TaTiSi4 (#38) by r2SCAN (remark: doubtful: it includes the strain energy of another functional's geometry) → E_form -0.4 eV atom⁻¹
A-type Lu2O3 (#164), -0.75% biaxial strain parallel to (0001) by PET-OMat-S (machine-learned potential) → lowest optical phonon frequency at Γ (imaginary shown as negative) 100.7 cm-1
LiCu3O2 (R-3m) by PBEsol (remark: doubtful) → low-frequency dielectric constant 16
BiSc3O6 (#146), +1.5% uniaxial deformation along [0001] by PBEsol → mean atomic volume 13 Å3/atom
SnSi3O8 (#5), +2% biaxial strain parallel to (001) by PBE → electron effective mass 0.83 m0
Na3K2I5 (#139) by HSE06 → theoretical energy band gap 4.7 eV
IrRuCr6N2 (#123), +2% biaxial strain parallel to (001) by PBE → lattice parameter a 3.884 Å, lattice parameter c 7.533 Å, ρ_calc 9.252 g cm⁻³, average nearest-neighbor distance 2.071 Å, d_min(Ir–first shell) 2.707 Å, maximum first-shell bond length around iridium 2.747 Å
NbZr4HfN6 (#8), -3% biaxial strain parallel to (001) by PET-MAD-S 1.6 (machine-learned potential) → strain energy Es 34.69 meV per atom, average in-plane stress (tensile positive) -16.48 GPa
ZnMgSSe (#156), +1.6% [0001] uniaxial strain, lateral dimensions fixed by PET-OMAD-S (machine-learned potential) → strain energy Es 1.794 meV per atom, uniaxial stress (+ tensile, − compressive) 1.614 GPa
NbNi9Ga2 (P4/mmm), +2% biaxial strain in the (001) plane by LAK (remark: doubtful: the average over energy may be far from the value at the Fermi level itself, and can even change the other way) → electronic DOS in a window of about ±0.4 eV centered on the Fermi energy 0.527 states/eV per atom
CrSe2 (Fd-3m) by LDA (remark: doubtful: it includes the strain energy of another functional's geometry) → energy relative to the 1T phase 35.54 meV per atom
AuCs (Pm-3m) by PET-OMAD-S (machine-learned potential) → vL (polycrystal) 1.860 km/s, isotropic aggregate VS 1.044 km/s, Debye temperature (elastic) 104.8 K; vs observed: Debye temperature 72 K (CsCl type, from Moessbauer data, at 1 bar, Au-197 Moessbauer)
ZrWSe3Te (#156) by PBEsol → electronic DOS in a window of about ±0.2 eV centered on the Fermi energy 0.339 states/eV per atom
Ag2ClI (#166) by PET-OMat-S (machine-learned potential) → compression modulus 38 GPa
Al2Nb3Hf3C4 (#156), at 8 gigapascals by PBE+SOC → theoretical energy band gap 0.0 eV
Ba2SnTiO6 (Fm-3m) by SevenNet-0 (machine-learned potential) → relative total energy (Amm2 phase taken as zero) 1.47 meV per atom